Computed values

r²SCAN gives the (221) face of L12 Ni3Pd an E_vac − EF of 4.51 eV.
r²SCAN predicts that the (10-1) face of Ti6CN3 [P21/m, monoclinic] has an E_vac − EF of 3.35 eV.
r²SCAN predicts that the (10-14) face of Sc2InS (scandium indium sulfide) [R-3m, rhombohedral] has an E_vac − EF of 3.41 eV.
r²SCAN gives the (11-20) face of Zr-Pb compound Zr2Pb [P63/mmc, hexagonal] an E_vac − EF of 3.99 eV.
GGA-PBEsol predicts that the (10-10) surface of NbPd3 [P63/mmc] has an E_vac − EF of 4.89 eV.
r²SCAN gives the (0001) face of Ra2Zr6N9 (radium zirconium nitride) [P-31m, trigonal] an E_vac − EF of 2.58 eV.
r²SCAN gives the (112) face of Ta-W compound TaW4 [I4/mmm, tetragonal] an E_vac − EF of 4.41 eV.
r²SCAN predicts that the (100) surface of ScTiN [F-43m] has an E_vac − EF of 3.05 eV.